First-principles data

crystal; space group; functional; remark; result
orthorhombic calcium tellurite (CaTeO3); Pnma; r2SCAN; -; "largest principal effective mass of holes 9.51 m_e; energy separation between the highest and second-highest valence bands at the VBM k-point 0.17 eV; smallest vertical gap to the next band up among states near the conduction band edge 0.00 eV; smallest energy separation to the next band among states near the valence band maximum 0.00 eV; energy separation between the CBM and the opposite-spin conduction band edge 0.00 eV; energy separation between the VBM and the opposite-spin valence band edge 0.00 eV"
Ti2PdN; P63/mmc; r2SCAN; -; "crystallographic density Dx 7.09 g/cc; ΔE vs. competing phases 53 meV per atom; E_coh 5.81 eV/atom; D(EF) 0.78 per eV per atom"
cubic AcRh2; Fd-3m; PBEsol; -; total magnetic moment per atom 0.00 Bohr magnetons per atom
trigonal CuAuSn2; P-3m1; r2SCAN; -; "crystallographic density Dx 10.00 g/cc; ΔE vs. competing phases -14 meV per atom; E_coh 3.54 eV/atom; D(EF) 0.32 per eV per atom"
NaBa2O; I4/mcm; r2SCAN+rVV10; -; total magnetic moment per atom 0.00 Bohr magnetons per atom
tetragonal KTi2OTe2; P4/mmm; r2SCAN; -; total magnetic moment per atom 0.00 Bohr magnetons per atom
cubic NaLi2Sb; Fm-3m; HSE06; without LO-TO splitting; highest Γ-point phonon frequency 301 cm⁻¹
tetragonal ThSbSe; P4/nmm; r2SCAN; -; ρ(300 K) 21.0 micro-ohm cm